{"compound": "Cu7Ni2", "space_group": "P-62m", "method": "GGA-PBEsol", "C33 [GPa]": 302.4, "C44 [GPa]": 23.96, "Hill-averaged Poisson ratio": 0.374}
{"compound": "Sc2MgGe2", "space_group": "P4/mbm", "method": "GGA-PBEsol", "C33 [GPa]": 140.5, "C44 [GPa]": 82.07, "Hill-averaged Poisson ratio": 0.194, "vL (polycrystal) [km s⁻¹]": 6.164, "transverse acoustic velocity vT in polycrystalline form [km s⁻¹]": 3.797, "elastic-constant Debye temperature TD [K]": 468.6}
{"compound": "SnCu2Au2Sb", "space_group": "I4mm", "method": "GGA-PBEsol", "C33 [GPa]": 166.2, "C44 [GPa]": 29.80, "Hill-averaged Poisson ratio": 0.372, "vL (polycrystal) [km s⁻¹]": 3.583, "transverse acoustic velocity vT in polycrystalline form [km s⁻¹]": 1.619, "elastic-constant Debye temperature TD [K]": 207.3}
{"compound": "Ag3ScCa2", "space_group": "P4/mmm", "method": "HSE12s", "C33 [GPa]": 71.26, "C44 [GPa]": 14.80, "Hill-averaged Poisson ratio": 0.334}
{"compound": "C14 LuMg2", "space_group": "P6_3/mmc", "method": "GGA-PBEsol", "C33 [GPa]": 90.14, "C44 [GPa]": 23.21, "Hill-averaged Poisson ratio": 0.256, "vL (polycrystal) [km s⁻¹]": 4.019, "transverse acoustic velocity vT in polycrystalline form [km s⁻¹]": 2.300, "elastic-constant Debye temperature TD [K]": 263.0}
{"compound": "InRuMg2", "space_group": "P6_3/mmc", "method": "GGA-PBEsol", "C33 [GPa]": 140.5, "C44 [GPa]": 27.98, "Hill-averaged Poisson ratio": 0.338, "vL (polycrystal) [km s⁻¹]": 4.702, "transverse acoustic velocity vT in polycrystalline form [km s⁻¹]": 2.325, "elastic-constant Debye temperature TD [K]": 290.8}
{"compound": "Mo4W2Ta", "space_group": "I4mm", "method": "GGA-PBEsol", "C33 [GPa]": 495.7, "C44 [GPa]": 116.8, "Hill-averaged Poisson ratio": 0.296, "vL (polycrystal) [km s⁻¹]": 5.723, "transverse acoustic velocity vT in polycrystalline form [km s⁻¹]": 3.080, "elastic-constant Debye temperature TD [K]": 408.8}
{"compound": "CuPd9Pt2", "space_group": "P4/mmm", "method": "HSE", "C33 [GPa]": 221.5, "C44 [GPa]": 66.99, "Hill-averaged Poisson ratio": 0.388}
{"compound": "Ga4V2Ca", "space_group": "I4/mmm", "method": "GGA-PBEsol", "C33 [GPa]": 203.1, "C44 [GPa]": 81.77, "Hill-averaged Poisson ratio": 0.224, "vL (polycrystal) [km s⁻¹]": 5.814, "transverse acoustic velocity vT in polycrystalline form [km s⁻¹]": 3.469, "elastic-constant Debye temperature TD [K]": 454.6}
{"compound": "Co2CaSiP", "space_group": "I4mm", "method": "GGA-PBEsol", "C33 [GPa]": 192.7, "C44 [GPa]": 107.4, "Hill-averaged Poisson ratio": 0.216, "vL (polycrystal) [km s⁻¹]": 6.983, "transverse acoustic velocity vT in polycrystalline form [km s⁻¹]": 4.201, "elastic-constant Debye temperature TD [K]": 575.3}
{"compound": "Sc4Y3N7", "space_group": "I4mm", "method": "GGA-PBEsol", "C33 [GPa]": 379.2, "C44 [GPa]": 141.6, "Hill-averaged Poisson ratio": 0.198}
{"compound": "Zr6PtPd", "space_group": "I4/mmm", "method": "GGA-PBEsol", "C33 [GPa]": 136.8, "C44 [GPa]": 73.82, "Hill-averaged Poisson ratio": 0.324, "vL (polycrystal) [km s⁻¹]": 4.650, "transverse acoustic velocity vT in polycrystalline form [km s⁻¹]": 2.373, "elastic-constant Debye temperature TD [K]": 291.8}
{"compound": "Sc4AsTe4", "space_group": "I4/m", "method": "r²SCAN", "C33 [GPa]": 130.3, "C44 [GPa]": 26.22, "Hill-averaged Poisson ratio": 0.224, "vL (polycrystal) [km s⁻¹]": 4.353, "transverse acoustic velocity vT in polycrystalline form [km s⁻¹]": 2.596, "elastic-constant Debye temperature TD [K]": 285.4}
{"compound": "rutile-type iridium(IV) oxide", "method": "GGA-PBEsol", "C33 [GPa]": 666.2, "C44 [GPa]": 112.1, "Hill-averaged Poisson ratio": 0.344}
{"compound": "NbTa2SiC4", "space_group": "P3m1", "method": "GGA-PBEsol", "C33 [GPa]": 377.5, "C44 [GPa]": 53.61, "Hill-averaged Poisson ratio": 0.340, "vL (polycrystal) [km s⁻¹]": 6.097, "transverse acoustic velocity vT in polycrystalline form [km s⁻¹]": 3.002, "elastic-constant Debye temperature TD [K]": 426.9}
{"compound": "BaZn2AlSn", "space_group": "I4mm", "method": "GGA-PBEsol", "C33 [GPa]": 85.23, "C44 [GPa]": 22.07, "Hill-averaged Poisson ratio": 0.294, "vL (polycrystal) [km s⁻¹]": 3.839, "transverse acoustic velocity vT in polycrystalline form [km s⁻¹]": 2.074, "elastic-constant Debye temperature TD [K]": 241.4}
{"compound": "In2RuZr6", "space_group": "P-62m", "method": "r²SCAN", "C33 [GPa]": 157.8, "C44 [GPa]": 51.11, "Hill-averaged Poisson ratio": 0.315, "vL (polycrystal) [km s⁻¹]": 4.730, "transverse acoustic velocity vT in polycrystalline form [km s⁻¹]": 2.458, "elastic-constant Debye temperature TD [K]": 292.5}
{"compound": "NiRb2Cl5", "space_group": "I4mm", "method": "GGA-PBEsol", "C33 [GPa]": 19.57, "C44 [GPa]": 8.13, "largest atomic spin magnetic moment [μB]": 0.648, "Hill-averaged Poisson ratio": 0.287, "vL (polycrystal) [km s⁻¹]": 2.750, "transverse acoustic velocity vT in polycrystalline form [km s⁻¹]": 1.502}
{"compound": "CoVSi", "space_group": "R-3m", "method": "GGA-PBEsol", "C33 [GPa]": 303.6, "C44 [GPa]": 111.5, "Hill-averaged Poisson ratio": 0.303, "vL (polycrystal) [km s⁻¹]": 7.340, "transverse acoustic velocity vT in polycrystalline form [km s⁻¹]": 3.904, "elastic-constant Debye temperature TD [K]": 549.9}
{"compound": "Y2Sc3", "space_group": "I4/mmm", "method": "GGA-PBEsol", "C33 [GPa]": 63.20, "C44 [GPa]": 33.22, "Hill-averaged Poisson ratio": 0.294, "vL (polycrystal) [km s⁻¹]": 4.478, "transverse acoustic velocity vT in polycrystalline form [km s⁻¹]": 2.417, "elastic-constant Debye temperature TD [K]": 269.8}
{"compound": "BiPd2Ca2", "space_group": "P4/mbm", "method": "GGA-PBEsol", "C33 [GPa]": 74.03, "C44 [GPa]": 34.37, "Hill-averaged Poisson ratio": 0.329, "vL (polycrystal) [km s⁻¹]": 3.613, "transverse acoustic velocity vT in polycrystalline form [km s⁻¹]": 1.825, "elastic-constant Debye temperature TD [K]": 216.3}
{"compound": "GaHf6Sb2", "space_group": "P-62m", "method": "GGA-PBEsol", "C33 [GPa]": 171.7, "C44 [GPa]": 76.71, "Hill-averaged Poisson ratio": 0.286, "vL (polycrystal) [km s⁻¹]": 4.187, "transverse acoustic velocity vT in polycrystalline form [km s⁻¹]": 2.293, "elastic-constant Debye temperature TD [K]": 277.7}
{"compound": "PtTi3O", "space_group": "I4/mcm", "method": "GGA-PBEsol", "C33 [GPa]": 248.9, "C44 [GPa]": 6.85, "Hill-averaged Poisson ratio": 0.438}
{"compound": "AlScAgLiSe4", "space_group": "I-4", "method": "GGA-PBEsol", "C33 [GPa]": 53.65, "C44 [GPa]": 11.87, "Γ-point frequency of the computational cell's topmost phonon branch [1/cm]": 350.1, "mixing enthalpy with respect to I-4 LiAgAl2Se4 and I-4 LiAgSc2Se4 [meV per atom]": 4.647, "Hill-averaged Poisson ratio": 0.392, "vL (polycrystal) [km s⁻¹]": 3.727}